First-principles data

Al3BAs2P2 in Cm | DFT (r2SCAN) | mean distance from As to its nearest neighbour: 2.167 Å | mean distance from P to its nearest neighbour: 2.165 Å
Al₃BAs₄ in Cm, #8 | DFT (r2SCAN) | mean distance from As to its nearest neighbour: 2.220 Å
In4Al2B2SbAs7 in Cm | DFT (r2SCAN) | mean distance from As to its nearest neighbour: 2.263 Å | mean distance from Sb to its nearest neighbour: 2.303 Å
Al₄B₂N₂AsP₃ in P1, #1 | hybrid DFT (HSE06) | mean distance from As to its nearest neighbour: 2.125 Å